Calculated properties

At the PBEsol level, Zr2MoAu(110) surface (P4/mmm) (t_film = 4.8 Å) shows a calculated bandgap of 0.0 eV. At the HSE06 level, Y2RhAl4Ge2(100) surface (I4/mmm) (t_film = 6.2 Å) shows a calculated bandgap of 0.0 eV. According to LDA, AgAl(001) surface (Fd-3m) (t_film = 4.0 Å) has a calculated bandgap of 0.0 eV. According to HSE06+D3(BJ), a freestanding sheet of indium(III) telluride (P1) (3 monolayers) has a calculated bandgap of 0.4 eV. When bulk In2Te3 (α, F-43m) is measured, the band gap is 1.1 eV (298 K). At the HSE06 level, ordered Rb0.5K0.5Cl(110) surface (Fm-3m) (t_film = 10.8 Å) shows a calculated bandgap of 5.4 eV. At the HSE06 level, Rb2LiMnH6 (P-3m1) shows a calculated bandgap of 2.8 eV. At the HSE06 level, the (100) surface of NbCuAl (I4mm) (4.3 Å film) shows a calculated bandgap of 0.0 eV. At the r2SCAN level, Y2Cu2O5 (C2/m) shows a calculated bandgap of 0.0 eV. According to r2SCAN, KAgC2(110) surface (P4/mmm) (t_film = 6.0 Å) has a calculated bandgap of 3.1 eV. At the HSE06 level, Hf3Co2Zn3 (P-62m) shows a calculated bandgap of 0.0 eV. At the PBEsol level, V2Mn3CoSi2(11-20) surface (R3m) (t_film = 5.9 Å) (remark: doubtful) shows a calculated bandgap of 0.0 eV. At the vdW-DF3-opt1 level, Cd2HgS3 (Cmc21) shows a calculated bandgap of 0.4 eV. At the r2SCAN level, WNi2(10-10) surface (P6/mmm) (t_film = 3.5 Å) shows a calculated bandgap of 0.0 eV. At the optB88-vdW level, niobium dioxide(100) surface (P-1) (t_film = 8.3 Å) shows a calculated bandgap of 0.0 eV. Measurements on bulk NbO2 (I41/a) find a band gap of 0.88 eV. At the HSE06 level, Pt2Ag3(10-11) surface (R-3m) (t_film = 7.2 Å) shows a calculated bandgap of 0.0 eV. According to BEEF-vdW, K2VBr6(111) surface (Fm-3m) (t_film = 11.7 Å) has a calculated bandgap of 0.0 eV.